| compound | space group | system | functional | remark | ¹⁷O principal hyperfine coupling constant (smallest in magnitude) [MHz] | ¹⁷O principal hyperfine coupling constant (middle by magnitude) [MHz] | ¹⁷O A-tensor eigenvalue of largest magnitude [MHz] | core-polarization contribution to the ¹⁷O isotropic hyperfine coupling constant [MHz] |
|---|---|---|---|---|---|---|---|---|
| alpha-alumina | R-3c | interstitial oxygen complexed with silicon replacing aluminum, charge 0, spin 1/2, about C1 symmetry, nucleus: O with 3 Al at 1.83 to 1.94 Å and 1 O at 1.89 Å, 1.89 Å from the atom with the most spin | HSE06 | this charge is never the stable one | 16.1 | 16.7 | -226 | 68.4 |
| o-hafnium oxide | Pca2_1 | hydrogen at an interstitial site complexed with nitrogen replacing oxygen, charge -1, spin 1/2, on the O site with 3 Hf at a mean 2.10 Å, about C1 symmetry, nucleus: O with 3 Hf at 2.02 to 2.18 Å, 3.59 Å from the atom with the most spin | HSE06 | this charge is never the stable one; the electron may be partly the host's own | -18.4 | -18.5 | -32.4 | 3.12 |